First-principles data

PBEsol run on tetragonal BaCdAsF (P4/nmm, no. 129), (100) slab, film thickness 6.6 Å finished: average nearest-neighbor distance = 2.593 Å, z_max − z_min of the slab's atomic positions = 4.805 Å, minimum distance between any two atoms = 2.529 Å
LDA run on stannite Cu2HgSiTe4 (I-42m, no. 121), Ag-on-Hg substitution, 1 of 5 replaced (remark: doubtful: it includes the strain energy of another functional's geometry) finished: ΔE_sub = 0.40 eV
HSE06 run on HfTiP (P31m) finished: D(E) averaged from about 0.4 eV below to about 0.4 eV above E_F = 0.609 states/eV per atom
AM05 run on tetragonal RuNiCuAl2 (I4mm, no. 107) finished: D(E) averaged from about 0.2 eV below to about 0.2 eV above E_F = 0.443 states/eV per atom